Q: What does PBEsol give for K4NiP2S8 (P-1)?
A: The G_H is 7.04 GPa, the VRH Young's modulus is 18.21 GPa, the VRH Poisson's ratio is 0.293, the v_L (polycrystal) is 3.216 km s⁻¹ and the isotropic aggregate V_S is 1.738 km s⁻¹.

Task: estimate the r2SCAN+SOC result for VMo2AlN4 (P3m1).
Answer: atomic volume 11.2 A^3/atom

Q: What does DD-r2SCANH give for KTaO3 (R-3)?
A: The computed bandgap energy is 7.69 eV.
Measurements on KTaO3 (perovskite, Pm-3m) find a band gap of 3.5 eV.

Q: What does r2SCAN give for ordered ZnSnS1.5Se0.5 (Cm) (remark: doubtful: it relaxed to a cell whose proportions differ from the given one's by over 8%)?
A: The E_form is -0.61 eV/atom.

Q: What does PET-OMAD-S (machine-learned potential) give for alpha-GeTe (R3m)?
A: The mean κ_lat (T = 300 K) is 5.888 W m-1 K-1, the in-plane (⊥ c) lattice thermal conductivity at 300 K is 5.977 W m-1 K-1, the κ_L,c(300 K) is 5.708 W m-1 K-1 and the orientation-averaged phonon thermal conductivity at 300 K for isotopically pure material is 6.038 W m-1 K-1.
Experimentally, it has a thermal conductivity of 4.4 W/(m K) and a thermal conductivity of 7 W/(m K) (300 K).

Task: estimate the HSE06 result for L12-ordered Fe3Pt (biaxially strained by +3% in the (111) plane).
Answer: density of states within about 0.2 eV of the Fermi energy 0.265 states/eV per atom, spin polarisation near the Fermi level -31.88 % and maximum local spin moment 3.279 μB
Experiment gives unstrained Fe3Pt (Cu3Au type, Pm-3m) an ordered moment of 2.7 μB (for Fe, 4.2 K, atomically ordered).

Q: What does PBEsol give for SmNi2P2 (Fmmm) (biaxially strained by +3% in the (001) plane)?
A: The maximum distance from Ni to its first-shell neighbors is 2.285 Å and the out-of-plane strain ε_⊥ for the (001) orientation is -2.429 %.

Task: estimate the r2SCAN result for Au2SnSTe2 (P3m1) (remark: without LO-TO splitting).
Answer: highest phonon wavenumber at q = 0 (without LO–TO splitting) 175 cm⁻¹

Q: What does r2SCAN give for TiPd2In (Fm-3m)?
A: The atomic volume is 16.4 A^3/atom.

Task: estimate the PET-OMat-S (machine-learned potential) result for ordered Zr0.5Ti0.5Au4 (P4/m).
Answer: E_form -0.38 eV/atom

Q: What does DSH give for IF3 (Cmc2_1) (at a pressure of 4 GPa)?
A: The computed bandgap energy is 4.17 eV.

Task: estimate the ωB97X result for ordered GeS0.2Se0.4Te0.4 (R3m) (biaxially strained by +2% in the (0001) plane) (remark: doubtful: the k-mesh, or the interpolation on it, may be too coarse).
Answer: computed direct band gap 6.268 eV

Q: What does SevenNet-0 (machine-learned potential) give for Rb2TlCO3F (P21/m)?
A: The E_form is -1.78 eV/atom.

Q: What does PBEsol give for NbPtSi2 (P4/nmm) (with the lattice vectors of NbNiSi2) (remark: without LO-TO splitting)?
A: The highest phonon wavenumber at q = 0 (without LO–TO splitting) is 419 cm⁻¹.

Task: estimate the HSE06 result for ScRu2GeP (I4mm) (with the lattice vectors of LaRu2GeP) (remark: without LO-TO splitting).
Answer: highest phonon wavenumber at q = 0 (without LO–TO splitting) 345 cm⁻¹

Q: What does PET-OMat-S (machine-learned potential) give for K2HgTe (Fm-3m)?
A: The G_H is 9.18 GPa, the VRH Young's modulus is 22.68 GPa, the elastic tensor component C11 is 24.76 GPa, the elastic tensor component C12 is 9.04 GPa, the elastic tensor component C44 is 10.19 GPa and the VRH Poisson's ratio is 0.235.